Task: estimate the PBEsol on r2SCAN geometries result for Cu on W's site in amorphous W2N (mean over sites) (remark: not checked against measurements; a learned potential made the glass; sites were chosen for an easy hop of the host's atom).
Answer: attractive interaction energy with a neighbouring W vacancy (negative if repulsive) -0.13 eV

Q: What does PBEsol on r2SCAN geometries give for Mo substituted at the W position in non-crystalline Ni55W45 (sample mean, one value per site) (remark: not checked against measurements; a learned potential made the glass; only 1 site gave a value; sites were chosen for an easy hop of the host's atom)?
A: The attractive interaction energy with a neighbouring W vacancy (negative if repulsive) is 0.00 eV and the energy barrier for hopping into an adjacent W vacancy is 0.90 eV.

Q: What does RPBE on r2SCAN geometries give for Sn substituted at the W position in non-crystalline W2C (sample mean, one value per site) (remark: not checked against measurements; a learned potential made the glass; some hops differ from the host atom's; only 2 sites gave a value; sites were chosen for an easy hop of the host's atom)?
A: The attractive interaction energy with a neighbouring W vacancy (negative if repulsive) is 0.05 eV.

Task: estimate the PBEsol on r2SCAN geometries result for Cu on W's site in amorphous Ta40W35Si25 (mean over sites) (remark: not checked against measurements; a learned potential made the glass; only 1 site gave a value; sites were chosen for an easy hop of the host's atom).
Answer: attractive interaction energy with a neighbouring W vacancy (negative if repulsive) 0.36 eV, energy barrier for hopping into an adjacent W vacancy 2.14 eV and excess activation energy of vacancy-mediated hopping over W's own (hop barrier difference less vacancy binding) -0.96 eV

Task: estimate the RPBE on r2SCAN geometries result for Ru substituted at the W position in non-crystalline W36Si14N50 (sample mean, one value per site) (remark: not checked against measurements; a learned potential made the glass; only 2 sites gave a value; sites were chosen for an easy hop of the host's atom).
Answer: attractive interaction energy with a neighbouring W vacancy (negative if repulsive) -0.13 eV

Q: What does r2SCAN give for Rh substituted at the W position in non-crystalline W50Si20N30 (sample mean, one value per site) (remark: not checked against measurements; a learned potential made the glass; sites were chosen for an easy hop of the host's atom)?
A: The attractive interaction energy with a neighbouring W vacancy (negative if repulsive) is 0.35 eV and the excess activation energy of vacancy-mediated hopping over W's own (hop barrier difference less vacancy binding) is -0.95 eV.

Task: estimate the r2SCAN result for Pt on W's site in amorphous WN (mean over sites) (remark: not checked against measurements; a learned potential made the glass; some hops differ from the host atom's; some hops don't start from their lowest state; sites were chosen for an easy hop of the host's atom).
Answer: attractive interaction energy with a neighbouring W vacancy (negative if repulsive) -0.08 eV

Task: estimate the r2SCAN result for Ir substituted at the W position in non-crystalline WSi2 (sample mean, one value per site) (remark: not checked against measurements; a learned potential made the glass; sites were chosen for an easy hop of the host's atom).
Answer: attractive interaction energy with a neighbouring W vacancy (negative if repulsive) 0.51 eV, energy barrier for hopping into an adjacent W vacancy 1.95 eV and excess activation energy of vacancy-mediated hopping over W's own (hop barrier difference less vacancy binding) -0.92 eV